formula  space group  system  method  computed electronic band gap [eV]
CN6O  No. 62  pressurized to 3 GPa  HSE06+D3(BJ)  4.6
VTiCSi  No. 164  -1.6% axial strain in the [0001] direction  r2SCAN+rVV10  0.0
C6H13ClN2  No. 36  -  DD-RSH-CAM  8.5
CsCl-type ScAg  -  -  LDA+SOC  0.0
SO3  P21/c  +6.75% shear strain between [001] and [010]  HSE06+D3(BJ)  7.5
Hf2CoNiSi2Ge2  P1  P1 order with 50% unlike pairs  HSE06 hybrid DFT  0.0
Pt10AlTiP2  No. 139  -  N12-SX  0.0
ordered Ta1.75Nb0.25C  No. 6  -  v2-sregTM  0.0